Calculated properties

Formula & Case & Functional & Remark & Result \\
\hline
Ge(100)-(2×1), with one SH and one H on each dimer, and every SH on the same side of the row & reaction S-H* + TiCl4 → S-TiCl3* + HCl (first ligand exchange), 1.28 nm² cell & RPBE//r²SCAN+rVV10 & not checked against measurements & adsorption energy before reaction (negative if bound) 0.79 eV; reaction energy (from the separated reactants to the separated products) 0.78 eV; reaction energy (from the separated reactants to the separated products, at the best site found) 0.70 eV; reaction energy (from the separated reactants to the adsorbed products, before desorption) 1.22 eV; desorption energy of the gaseous product -0.43 eV \\
bare GaAs(110) & reaction CBr4(g) → CBr3* + Br* (dissociative adsorption; CBr3 goes to the As atom and Br to the Ga atom) at two top atoms that face each other across a trough (bare Ga and bare As), 1.35 nm² slab cell & HSE06-D3(BJ)//r²SCAN+rVV10 & not checked against measurements & adsorption energy before reaction (negative if bound) -0.86 eV; reaction energy (from the separated reactants to the product) -2.04 eV \\
a-SiO2 with a surface fluorine concentration of 4.1 at./nm² & etch step (*O)SiF3 + H(g) → *OH + SiF3(g) (H• breaking the last Si-O back bond, from the O side; once the site has reacted with 1 HF), one Si whose initial neighbour distances are F 1.56, F 1.57, F 1.57, O 1.61 Å, with the 1.61 Å bond the one that breaks, in a 1.45 nm² cell & HSE06-D3(BJ)//r²SCAN+rVV10 & not checked against measurements; one patch of a glass that a learned potential made; one site of one small amorphous model; the surface is metastable, as it has a lower form & adsorption energy before reaction (negative if bound) -0.01 eV; reaction energy (from the separated reactants to the separated products) 0.71 eV \\
H/Si(111) & reaction CH3(g) + H* → CH4(g) (abstraction by a radical) at a surface Si atom, 1.15 nm² slab cell & HSE06-D3(BJ)//r²SCAN+rVV10 with a CCSD(T) cluster correction & not checked against measurements & adsorption energy before reaction (negative if bound) -0.10 eV; reaction energy (from the separated reactants to the separated products) -1.24 eV; reaction energy (from the separated reactants to the adsorbed products, before desorption) -1.34 eV; desorption energy of the gaseous product 0.10 eV \\
Si0.5Ge0.5(100)-(2×1), with one H on each dimer atom & etch step (*Ge)(*Si)(*SiH)GeF + HF(g) → (*Ge)(*Si)GeF2 + *SiH2 (HF breaking the Ge-Si dimer bond), at the Ge that starts bonded to F at 1.77, Si at 2.40, Si at 2.46 and Ge at 2.44 Å, whose 2.46 Å bond breaks, 1.22 nm² cell & rev-vdW-DF2//r²SCAN+rVV10 & not checked against measurements; one random arrangement of the alloy & adsorption energy before reaction (negative if bound) -0.52 eV; reaction energy (from the separated reactants to the product) -0.69 eV \\
β-Si3N4(0001) surface with 6.0 NH2/nm² and 6.0 NH/nm² & reaction N-H* + CoCp(CO)2 → N-Co(CO)2* + CpH (first ligand exchange), 1.50 nm² slab cell & r²SCAN+rVV10 & not checked against measurements & adsorption energy before reaction (negative if bound) -0.57 eV; reaction energy (from the separated reactants to the separated products) 1.75 eV; reaction energy (from the separated reactants to the separated products, at the best site found) 1.00 eV; reaction energy (from the separated reactants to the adsorbed products, before desorption) 1.22 eV; desorption energy of the gaseous product 0.53 eV \\
fluorine-passivated α-Al2O3(0001) with 10.2 fluorine atoms per nm² & ligand transfer F* + Ga(CH3)3 → CH3* + GaF(CH3)2, which hands CH3 to a top Al atom (originally bonded to 2 O and 2 F), lateral cell area of 1.37 nm² & ωB97M-V//r²SCAN+rVV10 & not checked against measurements; a ligand has nearly transferred in the adsorbed state; the starting site has a lower form & adsorption energy before reaction (negative if bound) -1.00 eV \\